DFT results

When SnZn₃Y₄ (R3̄m) is calculated with hybrid DFT (HSE06), the N(E) within ~0.2 eV of E_F is 0.505 states/eV per atom.
We ran DFT (r2SCAN) on a thin (100)-oriented layer of dinickel silicide (Ni₂Si) (ca. 8 Å thick, outermost nickel exchanged for platinum) and found that its N(E) within ~0.2 eV of E_F is 0.350 states/eV per atom.
When OsCeSi₃ (I4mm) is calculated with optB86b-vdW, the N(E) within ~0.2 eV of E_F is 1.020 states/eV per atom.
We ran DFT (r2SCAN) on Al₃AgNi₂ (112̄0) (P3m1) (film thickness 8.3 Å) and found that its N(E) within ~0.2 eV of E_F is 0.614 states/eV per atom.
When Al₈Ru (001) (I4/mmm) (film thickness 7.8 Å) is calculated with HSE12s (remark: doubtful), the N(E) within ~0.2 eV of E_F is 0.278 states/eV per atom.
We ran DFT (PBEsol) on a (110) film of La3AuZn2 (about 8 Å thick, with Cu for the outermost Au) and found that its N(E) within ~0.2 eV of E_F is 1.115 states/eV per atom.
We ran vdW-DF3-opt1 on Al₂PtRhLa (P4/nmm) and found that its N(E) within ~0.2 eV of E_F is 0.565 states/eV per atom.
When W₃V₄ (I4/mmm) is calculated with DFT (r2SCAN), the N(E) within ~0.2 eV of E_F is 0.991 states/eV per atom.
We ran vdW-DF-cx on AgCuNiSn (Ama2) and found that its N(E) within ~0.2 eV of E_F is 0.399 states/eV per atom.
We ran optPBE-vdW on L12 TaRh3 (Pm-3m) and found that its N(E) within ~0.2 eV of E_F is 0.540 states/eV per atom and its avg. Fermi velocity v_F is 5.286 10⁵ m/s.
When Ga₂PtMg₆ (101̄0) (P6̄2m) (film thickness 20.1 Å) is calculated with DFT (PBEsol), the N(E) within ~0.2 eV of E_F is 0.412 states/eV per atom.
When hcp barium (P6₃/mmc) is calculated with DFT (PBEsol), the N(E) within ~0.2 eV of E_F is 1.537 states/eV per atom and the avg. Fermi velocity v_F is 2.734 10⁵ m/s.
When AlIn₂NiIr₂Ti₃ (010) (Amm2) (film thickness 19.0 Å) is calculated with BLYP, the N(E) within ~0.2 eV of E_F is 0.690 states/eV per atom.
We ran PBEsol+SOC on Al₂Au₂U (Cmme) (remark: not the ground state) and found that its N(E) within ~0.2 eV of E_F is 1.654 states/eV per atom, its largest local magnetic moment (spin contribution) is 1.779 Bohr magnetons and its maximum absolute site-resolved orbital moment m_orb is 3.134 Bohr magnetons.
When GaTi₃N (100) (P4/mbm) (film thickness 14.1 Å) is calculated with DFT (r2SCAN), the N(E) within ~0.2 eV of E_F is 0.854 states/eV per atom.
We ran hybrid DFT (HSE06) on Cr₅V₄ (110) (I4/mmm) (film thickness 12.2 Å) and found that its N(E) within ~0.2 eV of E_F is 0.648 states/eV per atom.
We ran TM on RuWB₄ (P6̄m2) and found that its N(E) within ~0.2 eV of E_F is 0.325 states/eV per atom.
We ran HSE12 on Pt₅Rh (100) (Cmmm) (film thickness 5.8 Å) (remark: doubtful) and found that its N(E) within ~0.2 eV of E_F is 0.699 states/eV per atom.
When GaPt₃Sc₄ (112̄0) (R3̄m) (film thickness 6.9 Å) is calculated with DFT (PBEsol), the N(E) within ~0.2 eV of E_F is 0.678 states/eV per atom.
When a (100) film of Co3PtNi2 (about 11 Å thick (on the ordered crystal's own axes), with Cu for the outermost Ni) is calculated with HISS (remark: doubtful: the cells may be in different spin or electronic states, so their differences needn't come from the stated change), the N(E) within ~0.2 eV of E_F is 0.214 states/eV per atom, the degree of spin polarisation around E_F is 0.68 % and the largest local magnetic moment (spin contribution) is 2.365 Bohr magnetons.
When the (101) surface of Sc3Ru2Au (P4/mmm) (12.3 Å film) is calculated with r2SCAN+SOC, the N(E) within ~0.2 eV of E_F is 0.491 states/eV per atom.
We ran hybrid DFT (HSE06) on a (101) film of Rh5Zn (about 10 Å thick ({331} on the underlying cubic axes), with Pt for the outermost Rh) and found that its N(E) within ~0.2 eV of E_F is 0.709 states/eV per atom.
We ran hybrid DFT (HSE06) on Cu₆TaTi₂ (101̄0) (P6/mmm) (film thickness 12.6 Å) and found that its N(E) within ~0.2 eV of E_F is 0.637 states/eV per atom.
When the (100) surface of CaIrFeGe2 (I-4m2) (8.1 Å film) is calculated with DFT (PBEsol), the N(E) within ~0.2 eV of E_F is 0.763 states/eV per atom, the degree of spin polarisation around E_F is -27.63 % and the largest local magnetic moment (spin contribution) is 2.216 Bohr magnetons.